According to r2SCAN ΔSCF, the N_O–Ge_Zr center in monoclinic zirconium dioxide (P2₁/c, no. 14) (charge -1, on the O site with 4 Zr at 2.15 to 2.27 Å, atom: Zr with 6 O at 2.06 to 2.28 Å and 1 N at 2.26 Å, 2.3 Å from the defect) (remark: such values missed their lab check, which had only other elements) has a Zr 3d core-level shift (CLS) referenced to the ideal bulk crystal of -0.61 eV, an initial-state term of ΔE_B(Zr 3d) (defective minus perfect crystal) of -0.51 eV and a final-state contribution to the Zr 3d core-level shift relative to the perfect crystal of -0.10 eV.